Computed values

ZrTiAg (space group P4/mmm), on the lattice of ZrTiCu; PBEsol; density of electronic states g(E) within roughly 0.2 eV on either side of the Fermi level 0.580 states/eV per atom; ħω_p (directional average) 3.375 eV; Drude ħω_p (ab-plane component) 3.360 eV; c-axis unscreened plasma energy 3.405 eV; direction-averaged resistivity scaling figure of merit (ρ0λ) 17.68 10⁻¹⁶ Ω m²; ρλ perpendicular to the c-axis 17.55 10⁻¹⁶ Ω m²
InGa2AlAs4 (space group Pmm2), (100) in-plane biaxial strain of +2.4%; HSE06; calculated bandgap energy 0.84 eV